Simulation summary

| compound | symmetry | case | theory | remark | net magnetic moment [μB per atom] |
|---|---|---|---|---|---|
| TbNaO2 | I41/amd, No. 141 | -1% biaxial strain in the (001) plane | PBEsol+SOC | - | 1.48 |
| PdPtFeTa | I-4m2, No. 119 | -1% biaxial strain in the (001) plane | MS1 | - | 0.51 |
| V6AlGe | Pm-3 | - | r2SCAN meta-GGA | doubtful | 0.32 |
| V3Ti2CN4 | P-6m2, No. 187 | on the lattice of Ti2Nb3CN4 | HSE06 hybrid DFT | - | 0.14 |